DFT-HSE06 predicts that AlN on (0001) GaN with Se substitution for N at the interface (at a coverage of 2.85 × 10¹⁴ atoms cm⁻²) has an energy change on moving the impurity from the main interface site to the N site in the bulk of GaN of 0.00 eV, an energy on the N site in the fourth atomic layer of GaN relative to the main interface site of 0.00 eV, an E(N site, 2nd GaN atomic layer) − E(main interface site) of 0.07 eV and an energy change on moving the impurity from the main interface site to the N site in the bulk of AlN of 0.74 eV.